Simulation summary

[BLYP] orthorhombic Ba2MgBi2 (#36), -1.6% uniaxial deformation along [010]: calculated minimum direct energy gap = 0.604 eV
[PBEsol+D3] C14H4Br6N4 (P-1): calculated minimum direct energy gap = 1.676 eV
[revTPSS] rhombohedral MgZn6S6Se (#160), biaxially strained by +2% in the (0001) plane: calculated minimum direct energy gap = 1.781 eV
[HSE06 hybrid DFT] trigonal Cs2YScSe4 (#164): calculated minimum direct energy gap = 3.258 eV, G_Hill = 23.33 GPa, VRH Young's modulus = 58.31 GPa, c11 = 68.85 GPa, c12 = 23.78 GPa, c13 = 21.40 GPa
[r2SCAN+rVV10] B3AlNP3 (Amm2): calculated minimum direct energy gap = 0.575 eV
[rev-vdW-DF2] orthorhombic As2Te3 (diarsenic tritelluride) (#62) (remark: doubtful: it relaxed to a cell whose proportions differ from the given one's by over 8%): calculated minimum direct energy gap = 0.245 eV [lab value: As2Te3 (C2/m): band gap 1.0 eV (298 K)]
[TPSSh] cubic K3SbO4 (#218), biaxially strained by -4.5% in the (001) plane: calculated minimum direct energy gap = 4.185 eV
[r2SCANh] BaTi2O5 (C2/m), at 12 GPa: calculated minimum direct energy gap = 3.619 eV
[B3PW91] C14F8S2 (P21/c): calculated minimum direct energy gap = 4.093 eV
[HSE06 hybrid DFT] Sc3BiSeS5 (P21/m): calculated minimum direct energy gap = 2.342 eV
[HSE06 hybrid DFT] Cu2TiS3 (Cc): calculated minimum direct energy gap = 1.542 eV
[DD-r2SCANH] tetragonal Pb2TiSnO6 (#123): calculated minimum direct energy gap = 3.204 eV